| Crystal | Space group | System | Theory | Remark | Result |
|---|---|---|---|---|---|
| ZnCu8La3 | P3m1, no. 156 | neutral copper vacancy (VCu) (next to 6 Cu, 5 La and 1 Zn), 36-atom host supercell | r2SCAN | - | density of states within about 0.4 eV of the Fermi level 0.543 states/eV per atom |
| monoclinic nickel tungsten oxide (010) | - | d_slab = 16.9 Å | PBEsol | not the ground state | net magnetic moment 0.33 μB/atom |
| SnGa2Au2 (0001) | P63/mmc, no. 194 | d_slab = 19.1 Å | HSE06 | doubtful | density of states within about 0.2 eV of the Fermi level 0.292 states/eV per atom |
| Zn2MgS3 | P31m, no. 157 | neutral sulfur vacancy (VS) (next to 1 Mg and 3 Zn), 36-atom host supercell | r2SCAN | - | mean outward shift of the defect site's first shell of neighbours -0.193 Å; largest shift of a host atom 0.602 Å |